DFT results

[vdW-DF2] EtNH2 adsorbed on Ir(111), with a quarter layer of O in fcc hollows (2×2), coverage 0.98 per nm², intact (remark: not checked against measurements): adsorption energy, defined as E(adsorbate/surface) − E(surface) − E(free adsorbate) = -1.35 eV
[HSE06 on r2SCAN geometries] amorphous In-Ga-Zn oxide (In:Ga:Zn = 4:1:1), O atom (bonded to 4 In; 3.24 Å from the defect) at interstitial H (charge +1; as a hydroxyl; nearest metals Ga at 2.5 Å, In at 2.5 Å, In at 2.5 Å, Zn at 2.7 Å and In at 3.3 Å) (remark: such values missed their lab check; a learned potential made the glass): ¹⁷O quadrupole coupling constant (C_Q) = 2.51 MHz
[transition-state theory on r2SCAN-D4//PBE0-D3(BJ)] gas-phase reaction As(NHMe)3 → AsH(NHMe)2 + HN=CH2 (remark: not checked against measurements): log10 of the high-pressure-limit rate constant in s⁻¹ at 200 °C = -8.0, log10 of the high-pressure-limit rate constant in s⁻¹ at 300 °C = -4.3, log10 of the high-pressure-limit rate constant in s⁻¹ at 400 °C = -1.7
[LAK on r2SCAN geometries] In2O3 with an amorphous structure, O atom (bonded to 4 In; 3.28 Å from the defect) at an O vacancy holding two H (charge 0; as two H on metals; the missing O was bonded to 4 In; nearest metals In at 2.1 Å, In at 2.4 Å, In at 2.7 Å, In at 2.8 Å and In at 3.5 Å) (remark: such values missed their lab check; a learned potential made the glass; includes a lasting rearrangement of the glass): ¹⁷O quadrupole coupling constant (C_Q) = -2.02 MHz
[HSE06] α-quartz SiO2 (P3221), vacancy of Si, net spin 1 μB at charge -1 and 0 μB at charge -2, in a metastable form at charge -2 (remark: one charge is never the lowest (negative U); one vibration describes it poorly; such barriers missed their lab check, and real ones can be far lower): height of the crossing point above the initial-state minimum in the configuration coordinate diagram, electron capture at q = -1 = 1.02 eV, activation barrier for capture of an electron at charge -1, Marcus model = 0.81 eV, Marcus hole-capture barrier, q = -2 = 1.50 eV
[ωB97M-V//ωB97X-D3(BJ)] Ag⁺ + Br dissociation channel of isolated AgBr⁺ (remark: not checked against measurements; includes a large, rough spin-orbit shift): reaction energy for dissociation at 0 K = 0.93 eV
[detailed balance with unit sticking on optB88-vdW//rev-vdW-DF2] SiCl2 on Ni/Si-terminated NiSi(111) (remark: the same calculation in rev-vdW-DF2 missed its lab check on binding energies): log10(k_des/s⁻¹) at 200 °C = -7.5, log10(k_des/s⁻¹) at 300 °C = -3.3, log10(k_des/s⁻¹) at 400 °C = -0.3
[r2SCAN] non-crystalline In–Ga–Zn oxide with [In]:[Ga]:[Zn] = 2:1:1, O atom (neighbours Zn at 1.82 Å (which has 3 O), In at 2.11 Å (6 O), In at 2.21 Å (5 O), In at 2.36 Å (5 O); 2.58 Å from the defect) at an O vacancy holding two H (charge 0; as two H on metals; the missing O was bonded to 3 In and 1 Zn; nearest metals In at 2.0 Å, In at 2.2 Å, In at 2.3 Å, Zn at 3.1 Å and Ga at 3.6 Å) (remark: such values missed their lab check; a learned potential made the glass; the sign means little, as η is near 1): ¹⁷O quadrupole coupling constant (C_Q) = 1.51 MHz, quadrupolar asymmetry = 0.88